Simulation summary

HSE06 predicts that an N dangling bond (backed by two Si) near the interface of Si3N4 on the polar faces of GaN (4.6 Å into the amorphous Si3N4 from interface 2, the N face, (000-1), of GaN against Si3N4) (remark: one site in one model; shallow levels aren't counted; the defect moves or rebonds away from this site) has a stable charge state at the VBM of GaN of 1 e and a favored charge state under n-type-limit conditions, EF = EC of GaN of -1 e. HISS predicts that an O interstitial near where Al2SiO5 meets the (0001) face of GaN (4.6 Å into the amorphous Al2SiO5 from interface 2, the N face, (000-1), of GaN against Al2SiO5, bonded to 2 Al + 1 O at charge 0, bonded to 2 Al at charge -2) (remark: one site in one model; shallow levels aren't counted; includes a wider rearrangement of the stack; the defect moves or rebonds away from this site; its depth differs with its charge) has a stable charge state at the VBM of GaN of 0.00 e and a favored charge state under n-type-limit conditions, EF = EC of GaN of -2 e.